Computed values

Formula; Symmetry; Case; Functional; Remark; Result
an isolated pair of neutral Cl and Sb atoms; -; lowest electronic state found, relative to the separate atoms; scalar-relativistic CCSD(T); not checked against measurements; "interaction potential at an internuclear distance of 0.9 Å 219.7 eV; interaction potential at an internuclear distance of 1 Å 146.3 eV; interaction potential at an internuclear distance of 1.1 Å 99.25 eV; interaction potential at an internuclear distance of 1.2 Å 67.23 eV; interaction potential at an internuclear distance of 1.3 Å 44.75 eV; interaction potential at an internuclear distance of 1.4 Å 28.90 eV"
(Be + W)-doped rutile TiO2 (8-f.u. cell, Ti sites substituted with 1 Be and 1 W); -; most stable of the configurations considered, sp. gr. P1, a ≤ b (ideal rutile axes), single domain at 0 K, cell fixed at its stress-free shape and volume; LDA; "the same calculation in r2SCAN+rVV10 missed its lab check; the rutile cell is partly reconstructed; the cell is polar, so this may be a frozen ferroelectric's response; undoped rutile TiO2 comes out much too soft"; "εr along b between E = −1 and +1 MV/cm 73.6; induced polarization along b at 1 MV/cm (stiffer sense) 6.25 μC cm⁻²; charged energy density for a b-axis field of 1 MV/cm with the dielectrically stiffer polarity 3.10 J/cm³; induced polarisation along the b axis at 1 MV/cm (softer polarity) 6.60 μC cm⁻²; volumetric capacitive energy density at 1 MV cm⁻¹ along b, for the field sign giving the larger induced polarization 3.33 J/cm³"
amorphous indium gallium zinc oxide with an atomic ratio of In:Ga:Zn = 4:2:3; -; Zn atom (bonded to 3 O at 1.89 to 1.98 Å), pristine structure from quench run 3; r2SCAN with semicore states; "such values missed their lab check; a learned potential made the glass"; ⁶⁷Zn NQCC (C_Q) 50.7 MHz
gas-phase dissociative electron attachment e⁻ + MoOCl(OtBu) → MoCl(OtBu)⁻ + O; -; -; B2GP-PLYP-D3(BJ)//ωB97X-D3(BJ); not checked against measurements; Eth (thermochemical, 0 K) 5.56 eV
borophosphosilicate glass with three B and two P to 14 Si (modelled as Si28B6P4O75); -; reaction B-O + H2 → B-H + H-O of one molecule with one B-O bond, at one 1.35 Å bond picked as typical, with the attacked B bonded to 3 O, and the leaving O to 1 B and 1 Si at an angle of 142° to the bond; r2SCAN+rVV10; "barely checked against measurements; the glass is a bond-switching model; probably about 0.2 eV too low, to judge by coupled cluster on molecules"; "energy of the transition state with respect to the separated reactants (free molecule and glass) 2.06 eV; activation energy relative to the molecule's lowest-energy state next to the bond 2.16 eV"
4H-silicon carbide; -; lead atom occupying a silicon lattice site (Pb_Si), 4H structure, h site of the Si sublattice, charge-neutral defect; PBEsol; from a small supercell, whose images affect the defect strongly; "nearest-neighbor Pb–C distance (3 C atoms) 2.13 Å; force constant k of the Pb–C stretch (3 nearest C atoms) 12.1 eV/Å²; distance between Pb and its 4th closest C neighbour 2.15 Å; k_stretch(Pb–C) for the 4th nearest C 11.1 eV/Å²"
clean (111) surface of copper; -; "RuO4 adsorbed on a full inhibitor layer of diethyl sulfide (bound by Et2S → C4H9S* + ½ H2; 2.7 per nm²), less one molecule per cell,, 1.48 nm² supercell"; rev-vdW-DF2//r2SCAN+rVV10; not checked against measurements; adsorption energy for molecular (undissociated) adsorption, negative if favorable -2.95 eV
a-SiCN:H (21 at.% H, Si46N32C26H28); -; one HF molecule, at the bottleneck of one simulation cell, centered 1.75 Å from the nearest atom of the unperturbed glass, shortest guest–host contact F···H 1.82 Å; r2SCAN+rVV10; "not checked against measurements; the glass is a bond-switching model; for the intact gas, which may also react with the glass; the gas reacts beyond the saddle; one of the path's saddles is unconfirmed, so the barrier may be too low"; "permeation barrier (highest point on the lowest-barrier path through the glass, relative to the free gas) 0.33 eV; overall diffusion barrier along the optimal minimum-energy path (MEP) through the glass, referenced to the lowest-energy site 1.11 eV; permeation-barrier zero-point correction ΔE_ZPE 0.05 eV"
InGaZnO4; P2/m; Tc on Ga's site, Ga and Zn ordered in rows, charge +2, spin 1, about Cs symmetry, nucleus: In with 6 O at 2.15 to 2.31 Å, 3.67 Å from the atom with the most spin; PBEsol on HSE06 geometries; -; "quadrupolar coupling constant CQ of ¹¹⁵In 211 MHz; atomic spin population (Voronoi partitioning) 0.006 electrons"
surface dissociation step AlHCl* + * → AlH* + Cl* on Al/Ir-terminated IrAl(110); -; -; RPBE//rev-vdW-DF2; a bond is so stretched that an adsorbate may be little more than its pieces; forward activation barrier from the adsorbed reactant 1.32 eV
p(2×1)-O/Mo(110) (0.5 ML, threefold hollow); -; "Cl atom (in Cl3MoO; bonded to Mo) of reacted MoOCl4 (split into Cl3MoO (on Mo and O) and Cl (on Mo)), adsorption density 0.89 nm⁻²"; RPBE ΔSCF on r2SCAN+rVV10 geometries; "not checked against measurements; other products may be lower"; Cl 2p3/2 binding energy shift relative to Cl bonded to Mo in gas-phase MoOCl4 (work function of the adsorbate-free surface added) -3.35 eV
gaseous Rh(C2H4)(CO); -; name: carbonyl(ethylene)rhodium; ωB97M-V//ωB97X-D3(BJ); a ground state's spin is unsure; ΔE for cation relaxation from the neutral equilibrium structure -0.89 eV
rock salt GaN with Ca on 4.17% of the cation sites and Nb on 2.08% of the cation sites; -; stress-free, one quasi-random Ga45Ca2NbN48 cell; HSE06 on r2SCAN+rVV10 geometries; this method missed its lab check; calculated band-gap energy (counting any defect levels) 1.78 eV
amorphous indium gallium oxide with an atomic In:Ga ratio of 2:1; -; "O atom (bonded to 2 In and 1 Ga; 3.04 Å from the defect) at an O vacancy (charge +2; the missing O was bonded to 3 In and 1 Ga; nearest metals In at 2.1 Å, Ga at 2.1 Å, In at 2.4 Å, In at 2.7 Å and Ga at 3.1 Å)"; HSE06 on r2SCAN geometries; "such values missed their lab check; a learned potential made the glass"; ¹⁷O quadrupole coupling C_Q (eQV_zz/h) 4.60 MHz
β-silicon nitride; -; phosphorus atom occupying a silicon lattice site (P_Si), charge 0, spin 1/2, about C1 symmetry, nucleus: Si with 4 N at 1.72 to 1.74 Å, 3.15 Å from the atom with the most spin; r2SCAN on HSE06 geometries; this charge is never the stable one; atomic spin population (Voronoi partitioning) 0.041 electrons
zinc-blende GaP; F-43m; O on P's site, charge +1, no free-carrier scattering, 1e20 defects/cm³; PBEsol (partly with r2SCAN force constants) + T-matrix and Boltzmann transport; "the same calculation in r2SCAN missed its lab check on dopants that give free carriers; rough, as an atom is too loosely held to be harmonic"; "average inverse relaxation time for phonon-defect scattering at 0.5 THz (mass term only) 0.00050 ns⁻¹; average inverse relaxation time for phonon-defect scattering at 1 THz (mass term only) 0.0086 ns⁻¹; average inverse relaxation time for phonon-defect scattering at 1.5 THz (mass term only) 0.051 ns⁻¹; average inverse relaxation time for phonon-defect scattering at 2 THz (mass term only) 0.22 ns⁻¹; average inverse relaxation time for phonon-defect scattering at 3 THz (mass term only) 2.1 ns⁻¹"